Simulation summary

We ran r²SCAN on MgAg2SnSe4 [I-42m] and found that its enthalpy of formation is -0.58 eV per atom.